ScSi(010) surface reaction cyclo[CCCHCHCH](ad) → cyclo[CCCCHCH](ad) + H(ad) (Sc/Si-terminated, axis convention c < a < b)
functional: rev-vdW-DF2
remark: not checked against measurements
ΔEr (each adsorbed species calculated separately): 0.27 eV

Si28B6P4O75 model of BPSG with three B and two P for every 14 Si, reaction P-O + H2 → P-H + H-O of one molecule with one P-O bond, at a single typical bond 1.56 Å long, where the attacked phosphorus has 4 P–O bonds and the leaving oxygen has 1 O–P and 1 O–Si bonds 147° apart
functional: rev-vdW-DF2 on r2SCAN+rVV10 geometries
remark: the same calculation in r2SCAN+rVV10 missed its lab check on reaction energies; the glass is a bond-switching model
ΔEr with respect to the isolated gas molecule and the empty glass host (exothermic if < 0): 0.15 eV

fluorinated monoclinic ZrO2(-111), with 18.0 F per nm², etch step *ZrF4 + HCl(g) → *ZrF4-Cl + H (on 1 O) (HCl splitting its H-Cl bond), at a site with one Zr that starts bonded to O at 1.97, O at 1.99, O at 2.24, F at 2.02, F at 2.07, F at 2.16 and F at 2.36 Å, 1.33 nm² cell
functional: RPBE//r2SCAN+rVV10
remark: not checked against measurements; the product is barely a minimum; the surface is metastable, as it has a lower form
E(product) − E(separated reactants): 2.26 eV

clean (110) facet of Mo, reaction Mo(CO)6 → Mo(CO)5* + CO* at a full inhibitor layer of 1,3-dimethylimidazol-2-ylidene (bound by IMe → C5H7N2* + ½ H2; 2.6 per nm²), supercell area of 1.54 nm²
functional: r2SCAN+rVV10
remark: not checked against measurements; the inhibitors move aside, over an unknown barrier
ΔEr for forming the adsorbed products from the non-interacting reactants: -1.32 eV

a-Si3N4 with an areal density of 4.3 per nm² for NH2 and 4.3 per nm² for NH, reaction EtSH → SEt* + H* (by S-H scission, opening one of the surface's Si-N bonds; EtSH = ethanethiol), supercell area of 1.16 nm²
functional: r2SCAN+rVV10
remark: not checked against measurements; its edge-sharing tetrahedra may be unusually reactive; one patch of a glass that a learned potential made; the slab has a lower form
ΔEr for forming the adsorbed products from the non-interacting reactants: -0.55 eV

otherwise H-covered Ge(001)-2×1, reaction SnH3* → SnH* + H2(g) (elimination from an adsorbed fragment; the group's H leaves with one of its own H atoms) at the two atoms of one dimer (Ge-SnH3 and Ge-H), 2.56 nm² cell
functional: rev-vdW-DF2//r2SCAN+rVV10
remark: not checked against measurements; the surface rearranged as it relaxed
reaction energy including product desorption: 0.32 eV
ΔE(ads. products), pre-desorption reaction energy: 0.27 eV
desorption energy of the gaseous product: 0.05 eV

dissociation of Mo(NH)(CO)3* into Mo(NH)(CO)2* and CO* on Mo/N-terminated β-Mo2N(001)
functional: rev-vdW-DF2
remark: this method puts whole depositions too far uphill
ΔEr (each adsorbed species calculated separately): -0.14 eV

(111)-oriented palladium with a clean surface, etch step ClF3(g) → ClF2 (on 3 Pd) + F (on 3 Pd) (ClF3 breaking its Cl-F bond), cell area 1.05 nm²
functional: rev-vdW-DF2//r2SCAN+rVV10
remark: not checked against measurements; its electronic state is in doubt
E(product) − E(separated reactants): -3.41 eV

methylated a-SiO2 (SiOCH model) with 2.8 Si-CH3 and 1.4 OH per nm², reaction O-H* + Ru(dmpd)2 → O-Ru(dmpd)* + Hdmpd (Ru(dmpd)2 = bis(2,4-dimethylpentadienyl)ruthenium) at a full inhibitor layer of bis(dimethylamino)dimethylsilane (bound by SiMe2(NMe2)2 + H* → SiC4H12N* + C2H7N; 0.7 per nm²), supercell area of 1.45 nm²
functional: HSE06-D3(BJ)//r2SCAN+rVV10
remark: not checked against measurements; one patch of a glass that a learned potential made; the slab may have a lower form
ΔEr for forming the adsorbed products from the non-interacting reactants: 1.97 eV
ΔEr for non-interacting reactants going to non-interacting products: 1.44 eV

amorphous Al2O3 with 7.2×10¹⁴ OH/cm², reaction O-H* + PH2(tBu) → O-PH(tBu)* + H2 (PH2(tBu) = (tert-butyl)phosphine), supercell area of 1.11 nm²
functional: HSE06-D3(BJ)//r2SCAN+rVV10
remark: not checked against measurements; one patch of a glass that a learned potential made; the slab has a lower form
ΔEr for forming the adsorbed products from the non-interacting reactants: -0.58 eV
ΔEr for non-interacting reactants going to non-interacting products: -0.50 eV
desorption energy of the gaseous by-product: 0.08 eV

SiH2OC(CH3)(CHC(CH3)(O))* → acac* + SiH2* on Ni/Si-terminated NiSi(111), acac: acetylacetonate
functional: optB88-vdW//rev-vdW-DF2
remark: not checked against measurements
ΔEr (each adsorbed species calculated separately): -0.11 eV

hydrogenated amorphous silicon nitride (SiN:H) with 20% H (modelled as Si44N62H26), reaction Si-H + HF → Si-F + H2 of one molecule with one Si-H bond, at one 1.47 Å bond picked as typical, with the attacked Si bonded to H at 1.47, N at 1.74, N at 1.75 and N at 1.77 Å, and the leaving H to 1 Si
functional: r2SCAN on r2SCAN+rVV10 geometries
remark: the same calculation in r2SCAN+rVV10 missed its lab check on reaction energies; the glass is a bond-switching model
reaction energy E_rxn (w.r.t. the isolated molecule and bare glass, by-product outgassed, negative if downhill): -1.45 eV

bare Si(100), with buckled dimers (p(2×2)), reaction MoO2Cl2 → MoO2Cl* + Cl* (dissociative adsorption), 1.18 nm² cell
functional: rev-vdW-DF2//r2SCAN+rVV10
remark: not checked against measurements
energy of the product relative to the separated reactants: -3.11 eV

the reaction Ti(CH3CH(CH2)CH3)(CH3)Cl2* → Ti(CH3)Cl2* + CH3CH(CH2)CH3* on Al-terminated γ-TiAl(110)
functional: r2SCAN+rVV10//rev-vdW-DF2
remark: this method puts whole depositions too far uphill; the energy of spin polarization is rev-vdW-DF2's; the slab's lower magnetic state isn't used
ΔEr (each adsorbed species calculated separately): 0.41 eV

splitting of chemisorbed OSiO into adsorbed SiO and an oxygen adatom on Al-terminated Al3Ta(110)
functional: RPBE//rev-vdW-DF2
remark: not checked against measurements
ΔEr (each adsorbed species calculated separately): 0.84 eV

decomposition of NH2* to NH* + H* over silicon-terminated tetragonal MoSi2(112) with preadsorbed nitrogen (9.7 atoms/nm²), A = 1.24 nm²
functional: r2SCAN+rVV10//rev-vdW-DF2
remark: not checked against measurements; the surface itself rearranges; the layer rearranges into a lower form than its reference; the layer has a lower arrangement that the search missed; may include a further rebuilding of the surface
ΔEr (each adsorbed species calculated separately): -0.38 eV

(100) surface of Si0.5Ge0.5 in the 2×1 reconstruction with one H at each end of every dimer, etch step (*Si)GeH3 + *Si-H → *Si + *Si + GeH4(g) (GeH4 leaving, with a neighbour's H; once the site has reacted with 2 H2), scission of the 2.39 Å bond at the Ge with starting bonds Ge-H 1.53, 1.53, 1.54 Å and Ge-Si 2.39 Å, in-plane cell area 1.22 nm²
functional: HSE06-D3(BJ)//r2SCAN+rVV10
remark: r2SCAN+rVV10 missed its lab check on desorption; may include the relief of strain in an etched pit; one random arrangement of the alloy
ΔEr (final state: separated products): 2.13 eV
desorption energy of the gas-phase product: 0.39 eV

elementary step cyclo[C(CH2CH3)CH2CH2CH2CH]* → cyclo[C(CH2CH3)CH2CH2CHCH]* + H* on the Ir(211) surface
functional: RPBE//rev-vdW-DF2
remark: not checked against measurements
ΔEr (each adsorbed species calculated separately): -0.59 eV

the reaction NH2NH* → NHNH* + H* on Ni(111)
functional: r2SCAN+rVV10//rev-vdW-DF2
remark: not checked against measurements
ΔEr (each adsorbed species calculated separately): 0.14 eV

Cl loss from SiHCl* to give SiH* and Cl* on the Si-terminated (210) facet of TiSi (axis convention b < c < a)
functional: optB88-vdW//rev-vdW-DF2
remark: not checked against measurements
ΔEr (each adsorbed species calculated separately): -0.03 eV

fragmentation of surface-bound Rh(acac)(CO)2 into Rh(CO)2 and acac adsorbates on rhodium (111), acac: acetylacetonate
functional: r2SCAN+rVV10//rev-vdW-DF2
remark: this method puts whole depositions too far uphill; the slab's lower magnetic state isn't used
ΔEr (each adsorbed species calculated separately): 0.13 eV

decomposition SiHF2* → SiHF* + F* over MnP-structured RhSi (011), Si termination, axes b < a < c
functional: rev-vdW-DF2
remark: not checked against measurements
ΔEr (each adsorbed species calculated separately): -0.17 eV

clean (110) facet of W, reaction Hf(NMe2)4 → C8H23HfN4* + H* (by C-H scission; Hf(NMe2)4 = tetrakis(dimethylamido)hafnium) at a full inhibitor layer of 1,3-diisopropylimidazol-2-ylidene (bound by IiPr → C9H15N2* + ½ H2; 1.3 per nm²), less one molecule per cell,, supercell area of 1.48 nm²
functional: r2SCAN+rVV10
remark: not checked against measurements
ΔEr for forming the adsorbed products from the non-interacting reactants: -3.81 eV

splitting of chemisorbed C2H5 into adsorbed C2H4 and a hydrogen adatom on Si-terminated NbSi2(10-12)
functional: rev-vdW-DF2
remark: not checked against measurements
ΔEr (each adsorbed species calculated separately): 0.23 eV

hydroxylated hexagonal La2O3(0001) (10.0 OH/nm²), reaction BuSH → SBu* + H* (by S-H scission; BuSH = butanethiol), supercell area of 1.20 nm²
functional: HSE06-D3(BJ)//r2SCAN+rVV10
remark: not checked against measurements; the slab has a lower form; the surface has many forms, and lower ones may exist
ΔEr for forming the adsorbed products from the non-interacting reactants: -1.55 eV

amorphous TiO2 with 4.1×10¹⁴ OH/cm², reaction C5H7O2* + H* → Hacac at a full inhibitor layer of acetylacetone (enol) (bound by Hacac + OH* → C5H7O2* + H2O; 2.0 per nm²), supercell area of 1.46 nm²
functional: r2SCAN+rVV10
remark: this method missed its lab check on layers' densities and losses; one patch of a glass that a learned potential made
ΔE_rxn to the adsorbed products: 0.33 eV
reaction energy including product desorption: 1.89 eV
desorption energy of the gaseous by-product: 1.56 eV

amorphous HfO2 with 6.7 OH per nm², reaction OH* + triazole → C2H2N3* + H2O (triazole = 1,2,4-triazole), 1.19 nm² cell
functional: ωB97M-V//r2SCAN+rVV10
remark: not checked against measurements; one patch of a glass that a learned potential made
ΔEr for forming the adsorbed products from the non-interacting reactants: -0.89 eV
ΔEr for non-interacting reactants going to non-interacting products: -0.10 eV
desorption energy of the gaseous by-product: 0.78 eV

reaction Ti(CH3CH(CH3)O)2* → Ti(CH3CH(CH3)O)(CH3C(CH3)O)* + H* on Si-terminated C49-TiSi2(021) (axes a < c < b)
functional: RPBE//rev-vdW-DF2
remark: this method puts whole depositions too far uphill; the surface itself rearranges
ΔEr (each adsorbed species calculated separately): -0.18 eV

RuAl(110) with 6.0 Cl per nm² on its terrace, etch step *AlCl2 + *Cl → AlCl3(g) (the Al is an adatom, and takes Cl from the terrace), cell area 1.00 nm²
functional: RPBE//r2SCAN+rVV10
remark: not checked against measurements; its electronic state is in doubt; r2SCAN+rVV10's magnetism here may be an artefact
net reaction energy after product desorption: 0.65 eV
reaction energy with the adsorbed products as the final state: -0.01 eV
product desorption energy: 0.66 eV
ΔE_rxn with the product adsorbed in its lowest-energy form found: 0.08 eV
ΔE_des of the volatile product from its most stable adsorbed configuration located: 0.57 eV

CH3NHC* → CH3NC* + H* on Co(0001)
functional: optB88-vdW//rev-vdW-DF2
remark: not checked against measurements
ΔEr (each adsorbed species calculated separately): 0.11 eV

reaction Al(CH3CH(CH2)CH3)2(iPr-amd)* → Al(CH3CH(CH2)CH3)2* + iPr-amd* on Al/Ni-terminated NiAl(110), iPr-amd: N,N'-diisopropylacetamidinate
functional: optB88-vdW//rev-vdW-DF2
remark: this method puts whole depositions too far uphill
ΔEr (each adsorbed species calculated separately): -0.19 eV

splitting of chemisorbed HCN into adsorbed CH and a nitrogen adatom on Si-terminated NiSi2(111)
functional: rev-vdW-DF2
remark: not checked against measurements
ΔEr (each adsorbed species calculated separately): 0.88 eV